r²SCAN run on Zr2BiSb in R3m, -2.25% uniaxial strain along [0001] (remark: without LO-TO splitting) finished: maximum zone-center phonon frequency (no LO-TO splitting) = 216 cm⁻¹
HSE run on TiPdZnAl intermetallic in F-43m (remark: without LO-TO splitting) finished: maximum zone-center phonon frequency (no LO-TO splitting) = 261 cm⁻¹
PET-MAD-S 1.6 (machine-learned potential) run on ordered ZnS0.25Te0.75 in P3m1 (remark: without LO-TO splitting) finished: maximum zone-center phonon frequency (no LO-TO splitting) = 300 cm⁻¹
GGA-PBEsol run on Sc2NbZn in P4/mmm, on the lattice of Sc2ZrZn (remark: without LO-TO splitting) finished: maximum zone-center phonon frequency (no LO-TO splitting) = 204 cm⁻¹